DFT results

[ωB97X-D3(BJ)] the reactant complex of the gas-phase ligand exchange WH(CH3)5 + AlH3 → WH2(CH3)4 + AlH2(CH3), singlet: r_W–C (bond cleaved in the reaction) = 2.21 Å, Mayer bond index of the W-C bond that the reaction cleaves = 1.02, r_Al–H (bond cleaved in the reaction) = 1.71 Å, Mayer bond index of the Al-H bond that the reaction cleaves = 0.40, r_W–H (bond formed during the reaction) = 1.83 Å, Mayer bond order for the tungsten–hydrogen bond established in the course of the reaction = 0.52